Calculated properties

formula  case  theory  remark  result
amorphous Ga-Zn oxide (Ga:Zn = 5:1)  Ga atom (bonded to 4 O; 2.93 Å from the defect) at an O vacancy (charge 0; the missing O was bonded to 2 Ga and 1 Zn; nearest metals Ga at 1.3 Å, Zn at 1.8 Å, Ga at 2.4 Å, Ga at 2.9 Å and Zn at 3.5 Å)  HSE06 on r2SCAN geometries  such values missed their lab check; a learned potential made the glass  ⁷¹Ga quadrupole coupling constant (C_Q) 32.9 MHz
amorphous Ga2O3 (a-Ga2O3)  Ga atom (bonded to 5 O; to 6 O without the defect; 2.18 Å from the defect) at an O vacancy (charge 0; the missing O was bonded to 4 Ga; nearest metals Ga at 1.2 Å, Ga at 1.7 Å, Ga at 2.2 Å, Ga at 2.5 Å and Ga at 3.5 Å)  HSE06 on r2SCAN geometries  such values missed their lab check; a learned potential made the glass  ⁷¹Ga quadrupole coupling constant (C_Q) -17.6 MHz
Ga-Zn-O in the amorphous phase (Ga:Zn at. ratio 2:1)  Ga atom (neighbours O at 1.82, 1.84, 1.90 and 1.94 Å; nearest metal Zn at 2.84 Å; 3.3 Å from the defect) at interstitial H (charge +1; as a hydroxyl; nearest metals Ga at 2.3 Å, Ga at 2.6 Å, Ga at 2.7 Å, Ga at 3.1 Å and Ga at 3.3 Å)  r²SCAN  such values missed their lab check; a learned potential made the glass; includes a lasting rearrangement of the glass  ⁷¹Ga quadrupole coupling constant (C_Q) 24.8 MHz; electric field gradient asymmetry parameter 0.83
amorphous In-Ga oxide (In:Ga = 1:5)  Ga atom (bonded to 5 O at 1.91 to 2.00 Å), defect-free, quenched sample 6  r²SCAN  such values missed their lab check; a learned potential made the glass  ⁷¹Ga quadrupole coupling constant (C_Q) 14.6 MHz; electric field gradient asymmetry parameter 0.87